Simulation summary

We ran optPBE-vdW on Ca2BiS in R-3m (remark: doubtful: it includes the strain energy of another functional's geometry) and found that its E_form is -1.54 eV/atom.